1. V4GeC2As (P-6m2, hexagonal): r²SCAN field gradient Vzz (Ge) -17.1 ×10²¹ V/m², field gradient's asymmetry (Ge) 0.00, quadrupole coupling size (Ge) 81.0 MHz, highest NQR line (Ge) 13.5 MHz, field gradient Vzz (C) 0.19 ×10²¹ V/m², field gradient's asymmetry (C) 0.00
2. Na2Ni3Cl8 (R-3m, rhombohedral): r2SCAN+U mean spins with what they induce (Ni) 2 μB
3. Ti2Rh3Ge (Cmmm): r²SCAN field gradient Vzz (Ti) -2.64 ×10²¹ V/m², field gradient's asymmetry (Ti) 0.27, quadrupole coupling size (Ti) 15.8 MHz, highest NQR line (Ti) 3.36 MHz, field gradient Vzz (Ge) 3.78 ×10²¹ V/m², field gradient's asymmetry (Ge) 0.39
4. UGeTe4 (Cmc21): r2SCAN+rVV10 electron mass (along a) 4.3 m_e, electron mass (along c) 5.0 m_e
5. Sr8NiRh2 (P-1, triclinic): r²SCAN electrons per atom (filled shells, Ni 3d) 9.3, band centre from the Fermi level (filled shells, Ni 3d) -1.24 eV, electrons per atom (filled shells, Rh 4d) 9.0, band centre from the Fermi level (filled shells, Rh 4d) -1.62 eV
6. Cs3TlMn2Cl8 (P-3m1, trigonal): r2SCAN+U+rVV10 electrons per atom (filled shells, Cs 5p) 6.0, band centre from the valence band top (filled shells, Cs 5p) -7.15 eV, electrons per atom (filled shells, Tl 6s) 1.9, band centre from the valence band top (filled shells, Tl 6s) -3.10 eV, electrons per atom (filled shells, Tl 6p) 0.9, electrons per atom (filled shells, Mn 3d) 5.2
7. C11H9F2NO2 (P-1, triclinic): r2SCAN + spin-orbit coupling valence spin splitting 0.00 meV, valence spin splitting coefficient α 0.00 eV Å, conduction spin splitting 0.00 meV, conduction spin splitting coefficient α 0.00 eV Å
8. ScPd6In8 (R-3, rhombohedral): r²SCAN electrons per atom (filled shells, In 5p) 2.0, band centre from the Fermi level (filled shells, In 5p) -3.39 eV